Relaxed structures from a DFT study of Na on Zn's site at the Zn core of the 30° Shockley partial in ZnTe (F-43m)

They can include metastable forms and reference structures, such as a clean host or a free molecule. Learned potentials proposed many of the starting structures, and made any amorphous part.

The defect in the dipole's cell (NaTe288Zn287, charge +1), relaxed in r2SCAN:
576
Lattice="23.1802 -21.2111 1.0321 21.8721 21.2111 -1.1864 0 0 17.2967" pbc="T T T"
Te 11.879 10.124 -0.562
Zn 29.387 11.051 -0.523
Te 29.382 13.68 -0.484
Te 16.929 6.59 -0.386
Zn 26.934 7.51 -0.399
Te 19.412 10.126 -0.377
Te 26.905 10.149 -0.424
Zn 14.388 11.001 -0.449
Zn 21.91 11.013 -0.37
Te 14.417 13.663 -0.441
Zn 16.927 14.541 -0.362
Zn 24.419 14.556 -0.376
Te 24.453 6.611 -0.34
Zn 19.429 7.474 -0.345
Te 21.924 13.664 -0.347
Te 24.466 17.205 -0.299
Zn 19.504 18.093 -0.256
Te 22.046 3.077 -0.236
Zn 24.524 3.969 -0.25
Zn 22.223 0.437 -0.075
Te 27.206 -0.473 -0.048
Zn 19.896 -3.099 0.095
Zn 29.641 0.436 0.113
Na 32.823 0.775 0.113
Te 17.416 -3.985 0.153
Zn 27.423 -3.123 0.161
Te 15.003 -7.519 0.349
Te 30.062 -7.484 0.29
Te 32.606 -3.883 0.303
Zn 12.452 -3.124 0.344
Zn 32.567 -6.561 0.379
Zn 10.004 -6.668 0.581
Te 9.987 -4.048 0.644
Zn 35.197 -3.059 0.644
Te 40.17 -4.014 0.748
Zn 5.087 -3.102 0.829
Te 35.378 -0.452 0.922
Te 42.846 -0.461 0.918
Te 5.202 -0.448 0.989
Zn 40.369 0.44 0.962
Zn 2.741 0.471 1.053
Te 40.557 3.089 1.178
Zn 5.511 3.988 1.295
Zn 35.624 4.107 1.346
Te 35.686 6.723 1.408
Zn 8.103 7.487 1.486
Te 10.694 3.003 1.579
Zn 30.659 7.575 1.618
Te 30.646 10.2 1.624
Te 33.202 3.235 1.66
Zn 13.181 3.932 1.722
Te 13.156 6.591 1.675
Te 15.654 10.127 1.725
Zn 25.655 11.028 1.746
Zn 28.149 14.564 1.696
Zn 28.248 3.992 1.839
Te 20.7 6.604 1.826
Te 28.196 6.633 1.752
Zn 15.662 7.47 1.762
Zn 23.191 7.49 1.818
Te 23.165 10.136 1.789
Zn 18.157 11.007 1.781
Te 18.18 13.661 1.8
Te 25.659 13.672 1.774
Zn 20.682 14.549 1.821
Te 18.279 3.073 1.878
Te 25.784 3.078 1.917
Zn 20.77 3.957 1.908
Te 20.742 17.2 1.896
Zn 23.243 18.106 1.878
Zn 11.165 0.374 2.046
Te 16.006 -0.469 2.108
Te 23.477 -0.458 2.105
Zn 18.478 0.435 2.072
Zn 25.948 0.438 2.098
Te 31.043 -0.395 2.21
Te 26.161 -18.098 2.29
Zn 21.181 -17.215 2.313
Te 21.16 -3.979 2.268
Te 28.716 -3.985 2.339
Zn 16.161 -3.107 2.313
Zn 23.65 -3.103 2.262
Te 21.251 -14.569 2.391
Te 28.756 -14.571 2.411
Zn 23.752 -13.683 2.377
Te 23.771 -11.033 2.397
Zn 26.276 -10.159 2.419
Zn 18.782 -10.141 2.43
Te 18.745 -7.501 2.404
Te 26.261 -7.507 2.381
Zn 21.236 -6.624 2.358
Zn 28.767 -6.637 2.435
Zn 31.19 -3.014 2.367
Zn 16.306 -13.645 2.478
Te 31.302 -11.058 2.508
Te 16.29 -11.014 2.512
Zn 13.75 -6.665 2.526
Te 13.705 -4.036 2.475
Zn 33.809 -10.171 2.612
Te 33.823 -7.497 2.561
Zn 11.277 -10.167 2.675
Te 11.263 -7.54 2.715
Zn 36.344 -6.66 2.75
Te 36.403 -4.003 2.821
Zn 8.793 -3.116 2.845
Zn 38.925 -3.117 2.915
Te 6.303 -4.008 2.965
Te 8.856 -0.483 3.035
Te 39.094 -0.459 3.103
Zn 36.624 0.486 3.058
Zn 44.093 0.454 3.096
Te 1.517 -0.449 3.209
Zn 6.433 0.506 3.154
Zn 39.339 4.002 3.353
Te 6.78 3.122 3.46
Te 36.851 3.115 3.453
Zn 9.357 3.963 3.64
Zn 34.418 7.568 3.585
Zn 31.907 4.131 3.734
Te 9.353 6.614 3.673
Te 31.914 6.744 3.771
Zn 11.876 7.465 3.816
Te 11.883 10.136 3.764
Zn 29.389 11.054 3.802
Te 29.387 13.685 3.842
Te 14.51 3.067 3.93
Te 16.936 6.602 3.941
Zn 26.936 7.509 3.916
Te 19.416 10.131 3.947
Te 26.907 10.149 3.899
Zn 14.393 11.003 3.879
Te 14.421 13.663 3.885
Zn 24.422 14.56 3.947
Te 29.496 3.115 4.007
Zn 17.006 3.955 4.023
Te 24.454 6.611 3.982
Zn 19.436 7.482 3.981
Zn 21.913 11.017 3.953
Te 21.927 13.666 3.976
Zn 16.931 14.541 3.962
Te 24.471 17.209 4.024
Te 22.043 3.077 4.086
Zn 24.522 3.968 4.066
Zn 19.509 18.093 4.068
Zn 22.218 0.437 4.249
Zn 29.633 0.469 4.21
Te 19.741 -0.455 4.253
Te 27.193 -0.459 4.287
Zn 14.805 0.453 4.27
Te 24.924 -3.981 4.442
Zn 19.897 -3.098 4.42
Te 12.366 -0.502 4.353
Te 22.414 -18.109 4.466
Zn 24.923 -17.21 4.461
Te 25 -14.562 4.537
Te 22.494 -7.504 4.526
Zn 24.992 -6.631 4.53
Te 17.418 -3.988 4.48
Zn 27.422 -3.105 4.466
Te 17.521 -14.566 4.623
Zn 20.014 -13.678 4.561
Zn 27.515 -13.689 4.577
Te 20.022 -11.032 4.587
Te 27.54 -11.032 4.588
Zn 22.519 -10.152 4.558
Te 30.059 -7.498 4.612
Zn 17.487 -6.629 4.568
Te 32.569 -3.901 4.583
Zn 12.451 -3.126 4.628
Zn 15.032 -10.156 4.687
Zn 30.056 -10.168 4.665
Te 15.005 -7.523 4.681
Zn 32.564 -6.58 4.694
Te 12.535 -11.016 4.823
Zn 10.016 -6.68 4.899
Te 10.005 -4.056 4.964
Zn 35.107 -3.125 4.963
Te 40.176 -4.015 5.069
Zn 5.094 -3.096 5.146
Te 42.837 -0.461 5.24
Te 5.238 -0.445 5.314
Te 35.365 -0.444 5.251
Zn 10.079 0.384 5.345
Zn 40.363 0.448 5.269
Zn 2.766 0.467 5.385
Te 40.557 3.093 5.5
Zn 5.528 3.983 5.632
Zn 35.686 4.072 5.636
Te 35.672 6.693 5.724
Zn 33.15 0.724 5.798
Te 10.585 3 5.803
Zn 8.114 7.468 5.848
Te 33.172 3.284 5.913
Zn 30.652 7.582 5.94
Zn 13.145 3.852 6.041
Te 13.129 6.538 5.998
Te 15.646 10.106 6.049
Te 30.645 10.204 5.954
Zn 28.144 14.558 6.022
Zn 28.235 4.008 6.142
Te 28.19 6.644 6.081
Zn 15.636 7.443 6.087
Zn 23.194 7.49 6.141
Te 23.165 10.135 6.113
Zn 18.15 10.995 6.105
Zn 25.655 11.025 6.068
Te 18.178 13.652 6.123
Te 25.655 13.667 6.097
Zn 20.681 14.544 6.144
Te 18.289 3.075 6.208
Te 25.779 3.084 6.243
Zn 20.777 3.96 6.235
Te 20.704 6.605 6.151
Te 20.743 17.196 6.219
Zn 23.244 18.103 6.202
Te 16.033 -0.466 6.446
Te 23.475 -0.455 6.435
Te 30.953 -0.439 6.436
Zn 18.499 0.438 6.404
Zn 25.945 0.445 6.424
Te 26.173 -18.101 6.616
Zn 21.182 -17.212 6.636
Te 21.16 -3.979 6.594
Zn 16.153 -3.11 6.634
Zn 23.65 -3.101 6.586
Te 21.251 -14.566 6.714
Te 28.763 -14.575 6.746
Zn 23.753 -13.678 6.7
Te 23.774 -11.028 6.72
Zn 26.278 -10.151 6.74
Te 18.743 -7.504 6.73
Te 26.268 -7.497 6.703
Zn 21.234 -6.625 6.683
Te 28.731 -3.965 6.657
Zn 31.247 -3.103 6.699
Zn 16.299 -13.661 6.797
Te 31.306 -11.069 6.846
Te 16.285 -11.028 6.836
Zn 18.777 -10.146 6.754
Zn 13.747 -6.645 6.846
Zn 28.775 -6.627 6.751
Te 13.691 -4.017 6.796
Zn 33.808 -10.172 6.939
Te 33.823 -7.497 6.883
Zn 11.276 -10.158 7.002
Te 11.262 -7.531 7.048
Zn 36.344 -6.659 7.068
Te 36.396 -3.992 7.131
Zn 8.775 -3.125 7.135
Zn 38.931 -3.125 7.232
Te 6.292 -4.018 7.289
Te 8.917 -0.549 7.435
Te 39.102 -0.464 7.423
Zn 36.658 0.495 7.426
Zn 44.089 0.456 7.41
Te 1.51 -0.451 7.524
Zn 6.497 0.43 7.509
Zn 39.349 4.005 7.676
Te 6.776 3.069 7.799
Te 36.848 3.118 7.785
Zn 34.427 7.559 7.907
Zn 9.356 3.822 7.989
Te 9.367 6.524 8.017
Zn 31.897 4.11 8.096
Te 31.922 6.721 8.084
Zn 11.867 7.448 8.136
Te 11.88 10.123 8.084
Zn 29.386 11.052 8.13
Zn 26.929 7.515 8.244
Te 26.904 10.153 8.226
Zn 14.389 10.998 8.198
Te 14.419 13.662 8.203
Te 29.382 13.681 8.168
Te 14.481 3.033 8.256
Te 29.49 3.12 8.323
Zn 16.977 3.936 8.339
Te 16.929 6.588 8.262
Te 24.451 6.615 8.309
Zn 19.429 7.473 8.302
Te 19.414 10.125 8.271
Zn 21.911 11.012 8.277
Te 21.926 13.662 8.3
Zn 16.931 14.536 8.283
Zn 24.421 14.555 8.272
Te 24.468 17.204 8.349
Te 22.045 3.078 8.414
Zn 24.521 3.974 8.393
Zn 19.511 18.093 8.389
Te 12.286 -0.566 8.591
Te 19.747 -0.455 8.586
Te 27.237 -0.454 8.601
Zn 14.713 0.39 8.569
Zn 22.221 0.438 8.58
Zn 29.68 0.5 8.572
Zn 19.897 -3.099 8.745
Te 22.414 -18.108 8.787
Zn 24.923 -17.208 8.779
Te 22.498 -7.501 8.849
Te 17.417 -3.986 8.803
Te 24.933 -3.975 8.764
Zn 27.433 -3.106 8.794
Te 17.519 -14.566 8.947
Te 24.997 -14.56 8.858
Zn 20.016 -13.677 8.885
Zn 27.508 -13.68 8.897
Te 20.023 -11.032 8.911
Te 27.538 -11.024 8.91
Zn 22.521 -10.15 8.882
Te 30.057 -7.486 8.935
Zn 17.486 -6.629 8.894
Zn 24.998 -6.628 8.854
Te 32.582 -3.909 8.926
Zn 15.032 -10.156 9.007
Zn 30.051 -10.153 8.983
Te 15.002 -7.522 8.999
Zn 32.569 -6.597 9.022
Zn 12.452 -3.125 8.993
Te 12.536 -11.026 9.142
Zn 10.004 -6.668 9.231
Te 9.986 -4.049 9.294
Zn 35.126 -3.14 9.292
Te 40.176 -4.017 9.389
Zn 5.089 -3.101 9.476
Te 35.373 -0.453 9.584
Te 42.844 -0.46 9.562
Te 5.205 -0.448 9.636
Zn 40.372 0.45 9.598
Zn 2.745 0.472 9.698
Te 40.558 3.094 9.824
Zn 5.513 3.989 9.943
Zn 35.695 4.083 9.98
Te 35.675 6.698 10.053
Zn 8.104 7.486 10.134
Zn 33.181 0.727 10.188
Te 10.694 3.003 10.227
Te 33.182 3.286 10.259
Te 13.156 6.591 10.323
Zn 30.659 7.565 10.262
Te 30.648 10.19 10.274
Zn 28.146 14.567 10.345
Zn 13.181 3.932 10.371
Te 28.192 6.643 10.403
Zn 15.662 7.468 10.409
Te 15.655 10.125 10.371
Te 23.163 10.137 10.439
Zn 18.158 11.005 10.428
Zn 25.653 11.028 10.396
Te 18.182 13.659 10.446
Te 25.658 13.672 10.424
Te 18.279 3.074 10.527
Zn 28.233 4.011 10.478
Te 20.698 6.604 10.476
Zn 23.188 7.492 10.468
Zn 20.684 14.547 10.467
Te 20.745 17.199 10.541
Zn 23.246 18.106 10.525
Te 25.782 3.082 10.566
Zn 20.77 3.959 10.558
Zn 11.165 0.375 10.696
Zn 18.475 0.435 10.722
Zn 25.966 0.443 10.74
Te 16.004 -0.47 10.757
Te 23.493 -0.454 10.755
Te 30.975 -0.439 10.779
Te 26.163 -18.098 10.938
Te 21.166 -3.978 10.917
Zn 23.656 -3.1 10.91
Zn 21.186 -17.211 10.96
Te 21.251 -14.566 11.039
Zn 23.754 -13.678 11.026
Te 23.775 -11.028 11.045
Te 26.27 -7.496 11.029
Zn 21.237 -6.624 11.007
Te 28.734 -3.967 10.988
Zn 16.16 -3.108 10.962
Zn 31.249 -3.119 11.044
Te 28.757 -14.57 11.059
Zn 16.303 -13.657 11.124
Zn 26.28 -10.152 11.068
Zn 18.779 -10.146 11.078
Te 18.746 -7.504 11.053
Zn 28.778 -6.633 11.084
Te 13.705 -4.038 11.124
Te 31.303 -11.058 11.156
Te 16.285 -11.025 11.159
Te 33.827 -7.503 11.209
Zn 13.749 -6.668 11.175
Zn 11.278 -10.172 11.324
Zn 33.811 -10.18 11.261
Te 11.263 -7.545 11.364
Zn 36.349 -6.668 11.393
Te 36.404 -4.001 11.456
Zn 8.792 -3.116 11.494
Te 6.302 -4.006 11.614
Zn 38.94 -3.131 11.557
Te 8.855 -0.483 11.684
Te 39.117 -0.469 11.745
Zn 44.103 0.457 11.734
Zn 6.432 0.507 11.802
Zn 36.679 0.49 11.771
Te 1.523 -0.449 11.852
Zn 39.353 4.007 12.004
Te 6.78 3.122 12.109
Te 36.853 3.114 12.116
Zn 34.432 7.558 12.246
Zn 9.357 3.963 12.289
Te 9.353 6.614 12.322
Te 31.925 6.723 12.413
Te 11.883 10.136 12.415
Zn 29.387 11.054 12.447
Zn 31.898 4.117 12.456
Zn 11.876 7.464 12.466
Te 26.906 10.148 12.549
Zn 14.394 11 12.525
Te 14.423 13.661 12.529
Te 29.385 13.684 12.488
Te 14.509 3.067 12.579
Te 16.935 6.603 12.59
Te 24.451 6.612 12.632
Zn 19.434 7.483 12.631
Zn 26.932 7.508 12.574
Te 19.414 10.132 12.597
Zn 21.911 11.018 12.603
Te 21.925 13.667 12.626
Zn 16.934 14.535 12.609
Zn 24.42 14.561 12.596
Te 22.046 3.077 12.736
Te 29.489 3.129 12.655
Zn 17.005 3.956 12.672
Zn 24.524 3.971 12.72
Te 24.469 17.21 12.674
Zn 19.513 18.091 12.713
Te 19.744 -0.455 12.9
Te 27.234 -0.457 12.926
Zn 22.222 0.437 12.895
Zn 14.803 0.453 12.919
Zn 29.661 0.517 12.901
Te 12.365 -0.503 13.003
Te 22.415 -18.107 13.113
Zn 24.925 -17.208 13.108
Te 17.418 -3.989 13.127
Te 24.936 -3.974 13.09
Zn 19.897 -3.098 13.067
Zn 27.439 -3.11 13.13
Te 25.001 -14.56 13.184
Zn 20.015 -13.677 13.21
Zn 27.516 -13.688 13.225
Te 20.023 -11.031 13.236
Te 27.54 -11.031 13.236
Zn 22.52 -10.149 13.206
Te 22.498 -7.5 13.174
Zn 17.487 -6.631 13.216
Zn 24.998 -6.627 13.181
Te 17.518 -14.565 13.274
Zn 15.033 -10.161 13.336
Zn 30.056 -10.17 13.314
Te 15.005 -7.528 13.328
Te 30.06 -7.497 13.263
Te 32.586 -3.917 13.256
Zn 12.45 -3.127 13.277
Zn 32.57 -6.605 13.351
Te 12.536 -11.027 13.471
Zn 10.015 -6.68 13.546
Te 10.003 -4.057 13.613
Zn 35.132 -3.137 13.615
Te 40.181 -4.021 13.714
Zn 5.092 -3.095 13.795
Te 35.39 -0.461 13.908
Te 42.858 -0.462 13.878
Zn 40.395 0.457 13.915
Te 5.237 -0.445 13.962
Zn 10.078 0.384 13.995
Zn 2.765 0.467 14.033
Te 40.557 3.099 14.152
Zn 33.148 0.703 14.299
Zn 5.527 3.984 14.28
Zn 35.689 4.052 14.325
Te 35.671 6.677 14.384
Te 10.584 3 14.452
Zn 8.114 7.468 14.496
Te 33.17 3.259 14.609
Te 13.128 6.538 14.647
Zn 30.649 7.578 14.585
Te 30.645 10.201 14.593
Zn 13.145 3.852 14.69
Te 28.192 6.632 14.731
Zn 15.635 7.444 14.736
Te 15.644 10.108 14.698
Zn 25.654 11.025 14.719
Te 25.654 13.668 14.746
Zn 28.142 14.558 14.669
Zn 28.249 3.994 14.84
Te 20.702 6.606 14.8
Zn 23.193 7.491 14.793
Te 23.164 10.136 14.762
Zn 18.148 10.997 14.755
Te 18.176 13.654 14.774
Zn 20.678 14.545 14.794
Te 18.289 3.075 14.856
Te 25.786 3.083 14.893
Zn 20.777 3.961 14.884
Te 20.739 17.198 14.869
Zn 23.241 18.104 14.851
Te 16.033 -0.466 15.093
Te 23.486 -0.455 15.075
Te 30.96 -0.441 15.102
Zn 18.499 0.438 15.05
Zn 25.958 0.446 15.065
Te 21.161 -3.979 15.239
Zn 23.651 -3.102 15.233
Te 26.172 -18.1 15.264
Zn 21.183 -17.209 15.284
Zn 23.754 -13.676 15.348
Zn 21.234 -6.626 15.331
Te 28.741 -3.964 15.317
Zn 16.152 -3.111 15.281
Te 21.252 -14.565 15.362
Te 28.763 -14.575 15.394
Te 23.775 -11.027 15.368
Zn 26.28 -10.15 15.39
Zn 18.776 -10.148 15.404
Te 18.743 -7.506 15.378
Te 26.27 -7.496 15.352
Zn 28.778 -6.627 15.408
Te 13.691 -4.018 15.443
Zn 31.268 -3.127 15.39
Zn 16.296 -13.667 15.455
Te 31.305 -11.069 15.495
Te 16.284 -11.032 15.486
Te 33.823 -7.496 15.542
Zn 13.746 -6.646 15.493
Zn 11.276 -10.16 15.65
Zn 33.807 -10.171 15.591
Te 11.261 -7.533 15.693
Zn 36.348 -6.664 15.715
Te 36.408 -4.006 15.776
Zn 8.774 -3.125 15.783
Te 6.29 -4.018 15.937
Zn 38.937 -3.126 15.879
Te 39.156 -0.471 16.048
Te 8.914 -0.549 16.085
Zn 44.09 0.456 16.063
Te 1.511 -0.451 16.173
Zn 6.494 0.429 16.159
Zn 36.712 0.447 16.187
Zn 39.333 4.002 16.334
Te 6.775 3.069 16.447
Te 36.848 3.105 16.464
Zn 9.355 3.822 16.638
Zn 34.427 7.566 16.568
Te 9.367 6.524 16.666
Te 31.918 6.746 16.724
Zn 11.866 7.45 16.785
Te 14.481 3.033 16.904
Zn 31.927 4.152 16.91
Te 29.514 3.083 16.991
Zn 16.977 3.937 16.987
Te 12.287 -0.566 17.237
Te 19.748 -0.455 17.23
Zn 14.713 0.389 17.217
Te 22.412 -18.108 17.436
Zn 24.922 -17.208 17.427
Te 24.922 -3.984 17.411
Te 24.997 -14.56 17.506
Zn 20.016 -13.679 17.535
Zn 27.508 -13.68 17.545
Zn 22.519 -10.153 17.53
Te 22.494 -7.505 17.497
Zn 17.486 -6.627 17.541
Zn 24.993 -6.635 17.504
Te 17.522 -14.567 17.6
Te 20.022 -11.033 17.56
Te 27.539 -11.025 17.559
Zn 30.052 -10.149 17.632
Zn 15.033 -10.152 17.657
Te 12.537 -11.019 17.789
